DFT results

## Cr3I6La4O6 in Pm, #6
r²SCAN+U results
remark: the magnetic order is undecided
magnetization M: 0.2 Bohr magnetons per atom